Calculated properties

fluorinated (111)-oriented slab of bixbyite In₂O₃ with 3.4 × 10¹⁴ fluorine atoms per cm², reaction InH3* → In vacancy + InH3(g) at a top In atom (originally bonded to 3 O and 3 F), in-plane supercell area: 1.78 nm2 by HSE06-D3(BJ)//r2SCAN+rVV10 (remark: not checked against measurements; a state may be metastable) → energy required for desorption of the etch product 2.84 eV
ZnInGaO₄ (R3m), point defect Ge_Zn, ordered approximant, 1e20 defects/cc, each with charge +2, excl. free-carrier scattering, directional avg. by r2SCAN + T-matrix and Boltzmann transport (remark: this method missed its lab check on dopants that give free carriers; the real, disordered material conducts heat much less well) → LTC at 300 K with the defect modelled solely by its mass difference ΔM 24.7 W/(m K)
CH3CN adsorbed on Cu(111) by detailed balance with unit sticking on rev-vdW-DF2 (remark: this method missed its lab check on binding energies) → log10 of the rate constant for desorption in s⁻¹ at 200 °C 10.6, log10 of the rate constant for desorption in s⁻¹ at 300 °C 11.3, log10 of the rate constant for desorption in s⁻¹ at 400 °C 11.7
HF/hydroxylated anatase TiO₂(001), terminal OH density 4.7 nm⁻², coverage 0.78 per nm², reacted: split into F (on Ti) and H (on O), 1 F-H bond opened by RPBE-D3//r2SCAN+rVV10 (remark: not checked against measurements; the real surface's reconstruction is left out; other products may be lower) → energy change on reactive adsorption of the gas-phase molecule (negative if exothermic) -0.76 eV
wurtzite AlN with Gd on 16.7% of the cation sites, (0001) film at -2% biaxial strain, one quasi-random Al40Gd8N48 cell by r2SCAN+rVV10 (remark: the same calculation in HSE06 missed its lab check; 4f levels left out) → calculated Eg (counting any defect levels) 3.78 eV
Ta (Im3̄m), point defect P_Ta by PBEsol + defect scattering theory → dilute-limit defect resistivity per at.% 5.40 μΩ cm per at.%
ionizing collision of an electron with a free AlOBr molecule producing AlBr + O⁺ + 2e by r2SCAN-D4//ωB97X-D3(BJ) (remark: not checked against measurements) → thermochemical threshold at 0 K 18.27 eV
alpha-Al₂O₃ (R3̄c), point defect Rhᵢ, total magnetic moment 0 μB for q = +3 and 1 μB for q = +2, metastable configuration at q = +2 by HSE → mass-weighted lattice relaxation ΔQ between the +3 and +2 charge states 1.50 amu^½ Å, maximum atomic displacement between charge states +3 and +2 0.19 angstrom